DFT results

At the HSE06@PBE level, BaSrHfSnO6 (I-4) shows a computed band gap of 5.87 eV.

According to rSCAN, Y3Ga2ScN6 (#12) has a computed band gap of 1.32 eV.

At the GGA-PBEsol level, MnTi2Ca2O8 (#12) (ε_biax = -1% in the (001) plane) shows a computed band gap of 1.86 eV.

At the HSE06@PBE level, ZrHf2GeO8 (#10) (ε_biax = -1.5% in the (001) plane) shows a computed band gap of 4.49 eV.